First-principles data

r²SCAN run on monoclinic zirconia, vanadium-on-zirconium substitution, charge +1, atom: Zr with 7 O at 2.04 to 2.34 Å, 3.9 Å from the defect finished: ground-state Bader charge of Zr = 2.66 e, Zr Bader charge variation ΔQ with respect to the perfect lattice = 0.00 e